Simulation summary

DFT-HSE06 run on PSSb2Sc4 [No. 10], neutral Sc-on-Sb antisite defect (site 1 of 2), 32-atom cell finished: N(E) within ~0.4 eV of EF = 0.415 states/eV per atom
SCAN run on RhBi2 [P-1], neutral O interstitial, 24-atom cell finished: N(E) within ~0.4 eV of EF = 0.386 states/eV per atom
rVV10 run on hafnium tin selenide HfSn2Se6 [No. 148], Sb substitutional on Se, 1 in 24 (remark: doubtful: the cell isn't fully relaxed) finished: N(E) within ~0.4 eV of EF = 0.336 states/eV per atom
optB86b-vdW run on Pd-Au-Zn compound PdAu2Zn2 [No. 166] finished: N(E) within ~0.4 eV of EF = 0.245 states/eV per atom
vdW-DF-C09 run on RhPd6Pt2 [Immm] finished: N(E) within ~0.4 eV of EF = 1.738 states/eV per atom
DFT-r2SCAN run on Ti-Mo-Ni compound Ti3MoNi2 [No. 123], neutral Ti-on-Ni antisite defect, 24-atom cell finished: N(E) within ~0.4 eV of EF = 1.057 states/eV per atom
DFT-HSE06 run on Sc-Ti-Pd compound ScTiPd2 [No. 123], neutral Pd vacancy, 32-atom cell finished: N(E) within ~0.4 eV of EF = 0.692 states/eV per atom
DFT (LDA) run on cobalt selenide Co2Se3 [No. 167], (0001)-oriented surface, 10.3 Å film finished: N(E) within ~0.4 eV of EF = 0.764 states/eV per atom
DFT-PBEsol run on hafnium titanium nitride Hf6TiN7 [No. 166], Se substitutional on N (site 1 of 4), 4.76% Se finished: N(E) within ~0.4 eV of EF = 0.334 states/eV per atom
DFT-HSE06 run on CuIrMg3Y3Zn [No. 143], neutral Mg-on-Y antisite defect, 27-atom cell finished: N(E) within ~0.4 eV of EF = 0.608 states/eV per atom
DFT-r2SCAN run on barium gold germanide BaAuGe [No. 194], Zn substitutional on Au, 1 in 8 finished: N(E) within ~0.4 eV of EF = 0.666 states/eV per atom
OFR2 run on rock-salt PYb finished: N(E) within ~0.4 eV of EF = 0.086 states/eV per atom